r²SCAN+rVV10 predicts that S₂Sn (space group R3̄m, rhombohedral) has a density ρ of 4.38 g/cm3, a signed distance to the hull of all other phases (positive above) of -86 meV/atom and a cohesive energy (E_coh) of 3.73 eV/atom. In experiments on S2Sn (P-3m1), the density is 4.5 g/cm³ (288 to 298 K) and the cohesive energy is 3.49 eV per atom (heats of formation).
r²SCAN with the coupling to phonons gives LaRh₄Sr (space group F4̄3m, cubic) a linear specific heat coefficient at the r2SCAN level of 13.88 mJ/(mol K²).
hybrid DFT (HSE06) gives alpha-V2O5 (space group Pmmn) a calculated band-gap energy of 3.26 eV. Experimentally, it has a band gap of 2.2 eV.
r²SCAN, for the best-conducting or the mean polarisation gives Ni₂ScZn (space group Fm3̄m, cubic) a lowest plasmon energy (best-conducting or mean polarization) of 6.41 eV.